Simulation summary

Calculations on BeGaAsTe (Pmn2<sub>1</sub>, no. 31) with r2SCAN+rVV10 yield a ρ of 5.05 g/cm³, an E<sub>hull</sub> (compound itself excluded from the hull) of 93 meV/atom and an atomization energy per atom of 3.48 eV atom⁻¹.

With DFT-r2SCAN, we obtain for GaSbTe (Pnma) an E<sub>form</sub> of -0.31 eV atom⁻¹.

Calculations on CaLaMg<sub>2</sub>Au<sub>3</sub>Te<sub>2</sub> (P4/nmm, no. 129) with DFT-r2SCAN yield a compression modulus of 56 GPa.

With r2SCAN+U, we obtain for cesium barium nickel oxide (CsBa<sub>2</sub>NiO<sub>4</sub>) (P4/mbm, no. 127) a ρ of 5.58 g/cm³ and an E<sub>hull</sub> (compound itself excluded from the hull) of 127 meV/atom.

With DFT-r2SCAN, we obtain for SrPd<sub>3</sub>Ag<sub>2</sub> intermetallic (P6/mmm, no. 191) a ratio of the second-largest to the largest principal plasma energy of 0.85, a solar-weighted absorptance of a planar surface of 42 %, a visible light transmittance of a film 10 nm thick of 28 %, a Q<sub>LSP</sub> (−ε′/ε″) at 350 nm of 0.34, a reflectivity R(λ = 350 nm) of 47 % and a difference in %R between polarizations (λ = 350 nm) of 11 points.

Calculations on SnTe (Pnma) (temperature: 300, bands: hse06, carriers: holes, doping: 19) with AMSET without the carriers' screening of phonons (r2SCAN's bands fitted to HSE06's, with spin-orbit coupling) yield an AMSET thermopower at 300 K for 10¹⁹ cm⁻³ hole doping of 196 μV/K, a p-type PF_max (AMSET, 300 K) of 13.5 μW/(cm K²), a maximum p-type power factor along the best axis at 300 K from AMSET of 21.2 μW/(cm K²), a ratio of the maximum p-type power factor along the best axis to the worst-axis power factor at the same carrier concentration (AMSET, 300 K) of 5.8 and a ZT_max (p-type, T = 300 K, κ<sub>ph</sub> assumed) of 0.31.

With DFT-PBEsol, we obtain for Zr5In3B (P63/mcm) a net spin moment of 0.00 μB per atom.

With BSE on r2SCAN, we obtain for thionyl difluoride (SOF<sub>2</sub>) (Cm, no. 8) a linear dichroism in S K-edge XAS of 1.84 Mb and a BSE depth of the lowest-energy S K-edge XAS peak below the CBM of 7.2 eV.

Calculations on Hf2IrCuSn2 (I-42d) with DFT-HSE06 yield an E<sub>form</sub> of -0.68 eV atom⁻¹.

With DFT-r2SCAN, we obtain for Ni3In2Sb (P6/mmm) a net spin moment of 0.00 μB per atom.

Calculations on gadolinium aluminum tungsten oxide (GdAlWO<sub>6</sub>) (Pna2<sub>1</sub>, no. 33) with r2SCAN with the gap of HSE06, with independent particles yield an imaginary part of the film's refractive index at 193 nm of 1.21 and a film refractive index at 193 nm of 2.04.

With r2SCAN+rVV10, we obtain for Li<sub>2</sub>HgSiTe<sub>4</sub> (I-42m, no. 121) a V/N of 29.9 Å^3/atom.

Calculations on InGaHf<sub>3</sub>N<sub>3</sub>SeBr (P-3, no. 147) (wavelength: 633, thickness: 10) with r2SCAN+rVV10, for the best-conducting or the mean polarisation yield a lowest plasmon energy for the electric field along the most conductive direction or averaged over directions of 2.57 eV.

With r2SCAN+rVV10, we obtain for BaAs (P-62m) a net spin moment of 0.00 μB per atom.

With r2SCAN, intrinsic part, bands filled at 300 K, we obtain for bismuth nickel telluride (BiNi<sub>2</sub>Te<sub>3</sub>) (P-3m1, no. 164) a r²SCAN intrinsic SHC for a spin current polarized along its flow direction of 118 ħ/e S/cm and a spin-Hall conductivity (SHC) at the r²SCAN level of 142 ħ/e S/cm.

With anisotropic Eliashberg theory in r2SCAN, we obtain for lanthanum arsenide (La<sub>4</sub>As<sub>3</sub>) (I4/mmm, no. 139) a T<sub>c</sub> (anisotropic Eliashberg, r2SCAN) of 3.5 K. When La4As3 (anti-Th3P4 type, I-43d) is measured, the superconducting temperature is 0.65 K.

With DFT-r2SCAN, we obtain for NaAl4W3Re4O27 (Pc) a ρ of 6.09 g/cm³ and an E<sub>hull</sub> (compound itself excluded from the hull) of 42 meV/atom.

With r2SCAN+rVV10, we obtain for Ga<sub>3</sub>N<sub>2</sub>O<sub>2</sub>F<sub>11</sub> (C2/m, no. 12) a net spin moment of 0.00 μB per atom.

With AMSET (r2SCAN's bands fitted to HSE06's, with spin-orbit coupling), we obtain for magnesium indium tin oxide (MgIn<sub>2</sub>SnO<sub>6</sub>) (R3, no. 146) (temperature: 300, bands: hse06, carriers: electrons, doping: 19) a Seebeck coefficient calculated with AMSET at 300 K and an electron concentration of 10¹⁹ cm⁻³ of -116 μV/K, a maximum n-type power factor at 300 K (AMSET) of 3.7 μW/(cm K²), an n-type PF_max at 300 K (AMSET, best axis) of 3.8 μW/(cm K²), an AMSET n-type PF_best/PF_worst at 300 K and the optimal doping for the best axis of 1.1 and a zT_max (n-type, 300 K, assumed κ<sub>lat</sub>) of 0.10.

With DFT-r2SCAN, we obtain for beryllium gallium oxide (BeGa<sub>2</sub>O<sub>4</sub>) (R-3, no. 148) a r2SCAN full-QHA average linear CTE at 300 K of 1.5 ppm/K and a r²SCAN fraction of the positive part of CTE(300 K) compensated by modes with γ<sub>i</sub> < 0 of 48 %.

Calculations on CaCd<sub>2</sub> intermetallic (P6<sub>3</sub>/mmc, no. 194) with r2SCAN, for the best-conducting or the mean polarisation yield a lowest plasmon energy for the electric field along the most conductive direction or averaged over directions of 8.96 eV.

With DFT-r2SCAN, we obtain for a (1 0 1) slab of neodymium copper antimonide (NdCuSb<sub>2</sub>) (P4/nmm, no. 129) an E<sub>surf</sub> of 0.78 J/m2.

With r2SCAN+U, we obtain for zirconium tungsten oxide (ZrWO<sub>4</sub>) (I4<sub>1</sub>/amd, no. 141) (remark: without scattering by spins) a lattice thermal conductivity along the a axis at 300 K from the Boltzmann transport equation with r2SCAN+U of 14.37 W/m-K, a r2SCAN+U phonon thermal conductivity in the b direction at 300 K from the Boltzmann transport equation of 14.37 W/m-K, a c-axis lattice thermal conductivity at 300 K from the Boltzmann transport equation with r2SCAN+U of 14.70 W/m-K, a phonon thermal conductivity κ<sub>ph</sub> in the direction where it is highest, from the Boltzmann equation with r2SCAN+U at 300 K of 14.70 W/m-K and an orientation-averaged κ<sub>ph</sub> at 300 K with all elements monoisotopic (Boltzmann transport, r2SCAN with a Hubbard U correction) of 14.55 W/m-K.

Calculations on SiB<sub>8</sub>O<sub>8</sub>F<sub>12</sub> (P1, no. 1) with DFT-HSE06 yield a calculated smallest valence-to-conduction band separation at the same k-point of 10.46 eV.